When AgZnInSe3 (Cm) is calculated with HSE06, the valence-band N_v*K* at the HSE06 level is 4.5, the smallest principal hole effective mass (HSE06) is 0.24 m_e, the minimum vertical separation between the two highest valence bands near the VBM (HSE06) is 0.35 eV, the assured hole Fermi surface complexity factor (HSE06) is 3.3 and the assured valence-band density of states effective mass at the HSE06 level is 1.18 m_e.
When chalcopyrite cadmium silicon arsenide (temperature: 300, doping: 18) is calculated with r2SCAN, the conductivity effective mass m_c* at an electron concentration of 10¹⁸ cm⁻³ and 300 K is 0.09 m_e, the Fermi surface complexity factor at an electron concentration of 10¹⁸ cm⁻³ and 300 K is 0.90, the doping-optimized n-type power factor at 300 K for a 10 fs scattering time is 1.1 μW/(cm K²), the peak thermoelectric power factor (PF) for electrons along the most favorable axis at 300 K with a constant relaxation time of 10 fs is 1.2 μW/(cm K²), the best-to-worst-axis S²σ ratio at 300 K, at the electron concentration that maximises the best-axis S²σ is 1.1 and the (S²σ)_max for hole doping (CRTA, τ = 10 fs, T = 300 K) is 12.5 μW/(cm K²).